Computed values

Compound	Symmetry	Case	Theory	net μ_spin per cell [Bohr magnetons]	Highest spin moment of any atom [Bohr magnetons]
MnCN2	R-3m, rhombohedral	Ge replacing N (GeN), site fraction 1/16	GGA-PBEsol	0.937	4.127